Computed values

| compound | symmetry | case | theory | density of states within about 0.4 eV of the Fermi energy [states/eV per atom] |
|---|---|---|---|---|
| Hf4CoBi2 | C2/c | - | PBEsol | 0.759 |
| La5Sn3Br | P6_3/mcm | neutral tin-site vacancy (V_Sn), 36-atom cell | HSE06 | 0.694 |
| Sc2WBiO8 | Cmmm | - | HSE06 | 0.099 |
| Pt5CdP | P4/mmm | - | r2SCAN | 0.408 |
| trimanganese carbide | Pnma | - | PBEsol | 1.127 |
| B11 TiAu | - | silver-on-gold substitution (Ag_Au), 25% Ag | HSE06 | 0.398 |
| PdSe2 | Pa-3 | Zn substituting for Pd, 1 in 8 | r2SCAN+SOC | 0.537 |
| ZrNb2CN2 | P-3m1 | - | HSE06 | 0.307 |
| AgBrCl | - | isolated sheet | optB88-vdW | 0.789 |
| Hf2Ta2AlC3 | P63/mmc | Ga substituting for Al, 12.5% Ga | HSE06 | 0.210 |
| ordered Hf0.5Zr0.5Au | P4mm | neutral interstitial oxygen atom (O_i), 32-atom cell | TM | 0.490 |
| Sr2IrPt3Ge4 | C222 | - | vdW-DF2 | 0.470 |
| TaMo3 | P-1 | - | HSE06 | 0.384 |
| Sn3Ge8Si3 | P1 | lead-on-silicon substitution (Pb_Si) (next to 4 Ge), 1 in 6 | HSE06 | 0.030 |
| Nb2Cr3Al | R-3m | tin-on-aluminum substitution (Sn_Al), 1 in 4 | HSE06 | 0.429 |
| Sn4Ge3 | P1 | neutral interstitial lithium atom (Li_i), 28-atom cell | r2SCAN | 0.129 |